First-principles data

Q: What does r2SCAN+rVV10 and HSE06 give for Ba2GdCl7 (space group P21/c)?
A: The electronic permittivity is 3.13, the ionic permittivity is 5.75, the refractive index is 1.77, the birefringence is 0.022, the reflectance below the gap is 0.077 and the electronic polarisability is 27.5 Å³ per formula unit.